First-principles data

Q: What does DFT-PBEsol give for CaZn5S4Se2 (space group P3m1)?
A: The E_f is -0.9 eV atom⁻¹.

Task: estimate the r2SCAN+D3(BJ) result for CaAlTaO5 (space group C2/c, #15) (remark: doubtful: it includes the strain energy of another functional's geometry).
Answer: E_f -3.3 eV atom⁻¹

Task: estimate the r2SCAN+D3(BJ) result for magnesium ditantalate (space group Imm2, #44) (remark: doubtful: it includes the strain energy of another functional's geometry).
Answer: E_f -3.1 eV atom⁻¹

Task: estimate the rMS-RPBEl result for Ba3SrSSe3 (space group Pmmm, #47).
Answer: E_f -2.1 eV atom⁻¹

Task: estimate the SevenNet-0 (machine-learned potential) result for Pb5SeTe4 (space group R-3m).
Answer: E_f -0.5 eV atom⁻¹

Task: estimate the r2SCAN+rVV10 result for Ca2In2Se5 (space group P-3m1, #164) (remark: doubtful: it includes the strain energy of another functional's geometry).
Answer: E_f -1.4 eV atom⁻¹

Task: estimate the hybrid DFT (HSE06) result for Ti2Nb2Ru (space group R-3m, #166).
Answer: E_f -0.3 eV atom⁻¹

Task: estimate the MACE-MPA-0 (machine-learned potential) result for Mn3Co4Ru2Bi3 (space group Imm2).
Answer: E_f 0.2 eV atom⁻¹

Task: estimate the r2SCAN-L result for Nb2WRuC4 (space group P3m1, #156) (remark: doubtful: it includes the strain energy of another functional's geometry).
Answer: E_f -0.1 eV atom⁻¹

Task: estimate the hybrid DFT (HSE06) result for RbCu3SSe (space group P3m1, #156).
Answer: E_f -0.6 eV atom⁻¹

Q: What does OFR2 give for CuTi2As3 (space group P-4m2)?
A: The E_f is -0.6 eV atom⁻¹.

Q: What does r2SCAN+rVV10 give for RbTlIn2Cl4 (space group P2/m)?
A: The E_f is -1.3 eV atom⁻¹.

Task: estimate the DFT-PBEsol result for CdMg2Zn2S2Te3 (space group Cm, #8).
Answer: E_f -0.7 eV atom⁻¹

Task: estimate the hybrid DFT (HSE06) result for Na2CdSbH (space group P4/mmm, #123) (remark: doubtful: it includes the strain energy of another functional's geometry).
Answer: E_f -0.2 eV atom⁻¹

Q: What does DFT (LDA) give for SrAlPt2Sn (space group I-4m2)?
A: The E_f is -0.8 eV atom⁻¹.

Q: What does rVV10 give for TiIrGe (space group P-6m2, #187) (remark: doubtful: it includes the strain energy of another functional's geometry)?
A: The E_f is -0.6 eV atom⁻¹.